Simulation summary

compound & system & method & remark & maximum recoil energy of any Cl target atom [eV] \\
\hline
GaN(0001) with three Cl for every four top Ga atoms & one impact of a neutral 15 eV Ar atom, normal incidence, impact parameter 1.42 Å to Cl (1.8 Å above the top) and 0.16 Å to Ga (0.1 Å below the top), slab at 0 K & r²SCAN molecular dynamics & one trajectory, not a mean & 4.10 \\
Cl/Si$_{0.5}$Ge$_{0.5}$(100)-(2×1) at a coverage of 1 Cl per dimer atom & one impact of a neutral 15 eV Ar atom, perpendicular impact 0.1 Å from the middle of the biggest gap between the top atoms, trajectory 1.85 Å from Ge 1.2 Å under the top and 0.23 Å from Ge 2.5 Å under the top, substrate T = 0 K & r²SCAN molecular dynamics & one trajectory, not a mean & 0.28 \\